Computed values

slab model of the antipolar orthorhombic Pbca HfO₂ (011) surface (free-standing, 8 cation layers), H₂O adsorbed on both surfaces at 6 per 72 Å² each, indexed to lattice parameters 10.0, 5.2 and 5.0 Å
functional: r2SCAN+rVV10
remark: not checked against measurements
average QTAIM charge of surface H₂O without cation coordination: -0.01 e
⟨M–H₂O⟩ bond length for surface H₂O on 1 metal center: 2.27 Å
average q_Bader of surface H₂O bound to 1 cation: 0.02 e